First-principles data

formula	symmetry	theory	computed Eg^SOC [eV]
cubic BaIn₄F₁₂	Im3̄m	HSE	0.00
orthorhombic BaAlSn₂	Cmcm	r²SCAN	0.00